Simulation summary

When C on Al's site next to Cl on O's site in α-Al2O3 (space group R-3c) (charge 0) is calculated with r²SCAN, the atoms-in-molecules (AIM) charge of one oxygen atom 1.7 Å from the defect's center is -1.43 e, the atoms-in-molecules (AIM) charge of one oxygen atom 1.8 Å from the defect's center is -1.43 e, the ⟨q_Bader⟩ over 2 O atoms at 2.6 Å from the defect centre is -1.63 e, the atoms-in-molecules (AIM) charge of one oxygen atom 2.8 Å from the defect's center is -1.67 e, the ⟨q_Bader⟩ over 2 O atoms at 2.9 Å from the defect centre is -1.65 e and the ⟨q_Bader⟩ over 3 Al atoms at 2.9 Å from the defect centre is 2.50 e.
We ran r2SCAN on r2SCAN+rVV10 geometries on a surface O atom (bonded to Zn, and to C of the adsorbate; accepting an H bond from O; 0.7 Å above the adsorbate-free surface's top heavy atom) beside intact adsorbed Mo(CO)6 on hydroxylated wurtzite ZnO(0001), with 5.6 bridging OH per nm² (coverage 0.92 per nm²) (remark: the slab has an unscreened polarization field; a bond of the surface opens) and found that its ground-state QTAIM charge of O is -1.26 e and its O Bader charge (core-hole state, incl. hole charge) is -0.76 e.
When a surface O atom (bonded to 2 Zr, and to Si of the adsorbate; 0.1 Å above the adsorbate-free surface's top heavy atom) beside reacted SiBr4 (split into Br3Si (on O and Zr) and Br (on Zr)) on clean (-111)-oriented monoclinic ZrO2 surface (areal coverage of 0.75 per square nanometer) is calculated with r2SCAN on r2SCAN+rVV10 geometries (remark: other products may be lower), the ground-state QTAIM charge of O is -1.52 e and the O Bader charge (core-hole state, incl. hole charge) is -0.90 e.
When the indium-indium pair (In(Hf)–In(Hf)) in baddeleyite-type HfO2 (charge state 0) is calculated with r²SCAN, the partial charge q from Bader analysis of one O atom 3.1 Å away from the defect center, the lower in signed value of 2 types there is -1.34 e, the partial charge q from Bader analysis of one O atom 3.1 Å away from the defect center, the higher in signed value of 2 types there is -1.28 e, the partial charge q from Bader analysis of one O atom 3.2 Å away from the defect center, the lower in signed value of 2 types there is -1.28 e, the partial charge q from Bader analysis of one O atom 3.2 Å away from the defect center, the higher in signed value of 2 types there is -0.74 e, the atoms-in-molecules (AIM) charge of one hafnium atom 3.4 Å from the defect's center is 2.64 e and the atoms-in-molecules (AIM) charge of one oxygen atom 3.8 Å from the defect's center is -1.33 e.
When the strontium-hydrogen pair (Sr(Hf)–H(i)) in HfZrO4 (space group Pc) (defect with net charge -3 in the polar orthorhombic polymorph, (001) planes occupied alternately by hafnium and zirconium) is calculated with r²SCAN, the atoms-in-molecules (AIM) charge of one oxygen atom 2.0 Å from the defect's center is -1.32 e, the atoms-in-molecules (AIM) charge of one oxygen atom 2.2 Å from the defect's center is -1.31 e, the ⟨q_Bader⟩ over 2 O atoms at 2.5 Å from the defect centre is -1.32 e, the atoms-in-molecules (AIM) charge of one hafnium atom 2.6 Å from the defect's center is 2.59 e, the atoms-in-molecules (AIM) charge of one zirconium atom 2.6 Å from the defect's center is 2.58 e and the atoms-in-molecules (AIM) charge of one oxygen atom 2.9 Å from the defect's center is -1.33 e.
We ran r²SCAN on the hafnium-silicon pair (Hf(Y)–Si(Y)) in C-type Y2O3 (charge 0, on the Y site with 6 O at 2.25 to 2.33 Å, atom: O with 1 Hf at 2.05 Å and 2 Y at 2.17 to 2.19 Å, 2.1 Å from the defect) and found that its O Bader charge q (ground state) is -1.38 e and its O Bader charge variation ΔQ with respect to the perfect lattice is 0.09 e.
We ran r²SCAN on an oxygen divacancy (V(O)–V(O)) in alpha-quartz GeO2 (space group P3121) (charge state 0) (remark: the vacancy's electrons may be shared out unevenly) and found that its atoms-in-molecules (AIM) charge of one oxygen atom 3.0 Å from the defect's center is -1.27 e, its atoms-in-molecules (AIM) charge of one oxygen atom 3.1 Å from the defect's center is -1.27 e, its atoms-in-molecules (AIM) charge of one oxygen atom 3.2 Å from the defect's center is -1.25 e, its atoms-in-molecules (AIM) charge of one oxygen atom 3.5 Å from the defect's center is -1.26 e, its atoms-in-molecules (AIM) charge of one oxygen atom 3.6 Å from the defect's center is -1.25 e and its ⟨q_Bader⟩ over 3 O atoms at 3.8 Å from the defect centre is -1.25 e.